- fcc Rh Σ11 (113)[11̄0] symmetric tilt grain boundary containing Mg solute, solute concentration at the boundary of 1 atom/0.84 nm²: RPBE (remark: the same calculation in r2SCAN missed its lab check) segregation energy at the most stable site, relative to a substitutional site in bulk Rh (negative = favorable segregation) -0.21 eV